DFT results

CsRbSnBr2Cl4 in I-4m2, #119, +1.5% shear strain between [100] and [001]
functional: PBE
E_strain: 0.135 meV/atom
shear stress τ: 0.082 GPa

SnSSe in P2/m, #10, +2% uniaxial strain along [001]
functional: SevenNet-l3i5+D3(BJ) (machine-learned potential)
E_strain: 2.286 meV/atom
uniaxial stress (tension positive): 1.483 GPa